Simulation summary

When Pb5GeO8 in P-1, #2 ((001) in-plane biaxial strain of +1%) is calculated with rev-vdW-DF2, the electron band mass is 1.50 m_0.

We ran r2SCAN meta-GGA on radium oxide in P63/mmc, #194 and found that its electron band mass is 0.26 m_0.

When CsRbPtCl4Br2 in I-4m2, #119 is calculated with r2SCAN meta-GGA, the electron band mass is 0.69 m_0.

We ran r2SCAN meta-GGA on LaPS in Pnma, #62 (under uniaxial strain of +1.5% in the [100] direction) and found that its electron band mass is 0.35 m_0.